Simulation summary

Y5ScN6 (C2/m) by r2SCAN + spin-orbit coupling (remark: The undoped crystal's own electrons and holes change the coefficient by 10 μV/K or more up to 10¹⁸ per cm³ at 600 K and up to 10¹⁹ at 900 K, and the second set's often at heavier doping and lower temperature too. Those values, of which some even have their sign reversed, hang on the gap, and on giving electrons and holes the same relaxation time. r2SCAN usually makes a gap too narrow. HSE06 gives these bands a gap of 1.05 eV) -> intrinsic Seebeck coefficient at room temperature with DOS scattering -639 μV/K, intrinsic Seebeck coefficient at 600 K with DOS scattering -377 μV/K, intrinsic Seebeck coefficient at 900 K with DOS scattering -279 μV/K
MgTiNi$_2$Sb$_2$ (I$\bar{4}$2d, no. 122) by r2SCAN + spin-orbit coupling (remark: The undoped crystal's own electrons and holes change the coefficient by 10 μV/K or more up to 10¹⁹ per cm³ at 600 K and up to 10²⁰ at 900 K, and the second set's often at heavier doping and lower temperature too. Those values hang on the gap, and on giving electrons and holes the same relaxation time. HSE06 gives these bands a gap of 0.54 eV) -> intrinsic Seebeck coefficient at room temperature with DOS scattering 461 μV/K, intrinsic Seebeck coefficient at 600 K with DOS scattering 204 μV/K, intrinsic Seebeck coefficient at 900 K with DOS scattering 140 μV/K
Au$_2$HfTe$_3$ (C2/m, no. 12) by r2SCAN + spin-orbit coupling (remark: The undoped crystal's own electrons and holes change the coefficient by 10 μV/K or more up to 10¹⁹ per cm³ at 600 K and up to 10²⁰ at 900 K, and the second set's often at heavier doping and lower temperature too. Those values, of which some even have their sign reversed, hang on the gap, and on giving electrons and holes the same relaxation time. r2SCAN usually makes a gap too narrow. HSE06 gives these bands a gap of 0.71 eV) -> intrinsic Seebeck coefficient at room temperature with DOS scattering 175 μV/K, intrinsic Seebeck coefficient at 600 K with DOS scattering 50 μV/K, intrinsic Seebeck coefficient at 900 K with DOS scattering 6 μV/K
ordered Sr$_{0.5}$Ca$_{0.5}$As (P$\bar{6}$2m, no. 189) by r2SCAN + spin-orbit coupling (remark: The undoped crystal's own electrons and holes change the coefficient by 10 μV/K or more up to 10¹⁸ per cm³ at 300 K, up to 10¹⁹ at 600 K and up to 10²⁰ at 900 K, and the second set's often at heavier doping and lower temperature too. Those values, of which some even have their sign reversed, hang on the gap, and on giving electrons and holes the same relaxation time. r2SCAN usually makes a gap too narrow. HSE06 gives these bands a gap of 0.57 eV) -> intrinsic Seebeck coefficient at room temperature with DOS scattering 269 μV/K, intrinsic Seebeck coefficient at 600 K with DOS scattering 71 μV/K, intrinsic Seebeck coefficient at 900 K with DOS scattering -12 μV/K
HfPtSi (Pnma, no. 62) by r2SCAN + spin-orbit coupling (remark: The undoped crystal's own electrons and holes change the coefficient by 10 μV/K or more up to 10²⁰ per cm³ at 300 K, up to 10²¹ at 600 K and up to 10²¹ at 900 K, and the second set's often at heavier doping and lower temperature too. Those values, of which some even have their sign reversed, hang on the overlap, and on giving electrons and holes the same relaxation time. HSE06 gives these bands no gap) -> intrinsic Seebeck coefficient at room temperature with DOS scattering -34 μV/K, intrinsic Seebeck coefficient at 600 K with DOS scattering -46 μV/K, intrinsic Seebeck coefficient at 900 K with DOS scattering -45 μV/K
BiAsTe$_3$ (P2$_1$/m, no. 11) by r2SCAN + spin-orbit coupling (remark: The undoped crystal's own electrons and holes change the coefficient by 10 μV/K or more up to 10¹⁸ per cm³ at 300 K, up to 10²⁰ at 600 K and up to 10²⁰ at 900 K, and the second set's often at heavier doping and lower temperature too. Those values, of which some even have their sign reversed, hang on the gap, and on giving electrons and holes the same relaxation time. r2SCAN usually makes a gap too narrow. HSE06 gives these bands a gap of 0.40 eV) -> intrinsic Seebeck coefficient at room temperature with DOS scattering -236 μV/K, intrinsic Seebeck coefficient at 600 K with DOS scattering -204 μV/K, intrinsic Seebeck coefficient at 900 K with DOS scattering -167 μV/K
MgHg2Te3 (Cc) by HSE06 + spin-orbit coupling -> intrinsic Seebeck coefficient at 600 K with DOS scattering -636 μV/K, intrinsic Seebeck coefficient at 900 K with DOS scattering -419 μV/K
stannite Cu$_2$CdSiTe$_4$ by r2SCAN + spin-orbit coupling (remark: The undoped crystal's own electrons and holes change the coefficient by 10 μV/K or more up to 10¹⁸ per cm³ at 600 K and up to 10¹⁹ at 900 K, and the second set's often at heavier doping and lower temperature too. Those values hang on the gap, and on giving electrons and holes the same relaxation time. r2SCAN usually makes a gap too narrow. HSE06 gives these bands a gap of 1.10 eV) -> intrinsic Seebeck coefficient at room temperature with DOS scattering -593 μV/K, intrinsic Seebeck coefficient at 600 K with DOS scattering -350 μV/K, intrinsic Seebeck coefficient at 900 K with DOS scattering -251 μV/K